{"formula": "ordered W0.5Mo0.5O3", "sg": "Pmn2_1", "case": "two-dimensional (2D) nanosheet, number of layers: 1", "xc": "rVV10", "mh* (harmonic average over directions) [m_0]": 1.220}
{"formula": "SnGe2S3", "sg": "P3m1", "xc": "PBEsol", "a-axis length [Å]": 3.848, "cell length c [Å]": 9.694}